Task: estimate the r2SCAN+U result for CrGeWO6 (space group P42nm).
Answer: nearest neighbours (Ge–O) 1.89 Å, nearest neighbours (W–O) 1.94 Å and nearest neighbours (Cr–O) 1.97 Å

Q: What does r2SCAN+U+rVV10 give for cesium manganese bromide (CsMnBr3) (space group R-3m, #166)?
A: The net moment is 0.0 μB per atom.

Q: What does r2SCAN give for ZrPt2Zn2 (space group P2_1/m, #11)?
A: The states at the Fermi level is 0.33 per eV per atom.

Task: estimate the r2SCAN shifted to the HSE06 gap result for Cs4CaMg3F12 (space group R-3m, #166).
Answer: onset of direct absorption at 1 per μm 9.32 eV, calculated onset above band gap 0.13 eV, onset of direct absorption at 10 per μm 10.19 eV, direct absorption at 589 nm 0.00 per μm and efficiency of an ideal solar cell 0.5 μm thick by direct absorption 0.0 %

Q: What does r2SCAN give for Mo2Co3Ir3 (space group P-6m2, #187)?
A: The interband ε2 (0.5 eV) is 66, the interband ε2 (0.75 eV) is 58, the interband ε2 (1 eV) is 49, the interband ε2 (1.25 eV) is 50, the interband ε2 (1.5 eV) is 48 and the interband ε2 (2 eV) is 51.

Q: What does r2SCAN give for Sr3Au4In (space group Immm)?
A: The energy of formation is -0.7 eV per atom.

Task: estimate the r2SCAN+rVV10 result for FrCu2Cl3 (space group Cmcm, #63).
Answer: electron mass (along c) 0.38 m_e, electron mass (along a) 0.40 m_e and electron mass (along b) 0.40 m_e

Q: What does r2SCAN give for C16H14MnN3O4 (space group P-1, #2)?
A: The r2SCAN gap without the coupling is 2.53 eV.